Calculated properties

Calculations on TaCl5 adsorbed on a full inhibitor layer of (dimethylamino)trimethylsilane (bound by SiMe3(NMe2) + H* → SiC3H9* + C2H7N; 0.7 per nm²) on methylated amorphous SiO2 with 2.8 Si-CH3/nm² and 1.4 OH/nm² (model of SiOCH) (1.45 nm² of surface per supercell) with r²SCAN+rVV10 (remark: not checked against measurements; one patch of a glass that a learned potential made; the slab may have a lower form) yield a molecular adsorption energy (negative if bound) of -0.52 eV.